DFT results

single arsenic vacancy near the interface of fully strained In₀.₅Ga₀.₅P on (001)-oriented GaAs, 2.1 Å into the GaAs from interface 1, at a site bonded to 4 Ga by HSE06 (remark: one site in one model; one charge is only metastable; this method missed its lab check) => transition level above valence band of In0.5Ga0.5P (+2/+1) 0.11 eV, transition level below conduction band of In0.5Ga0.5P (+2/+1) 1.65 eV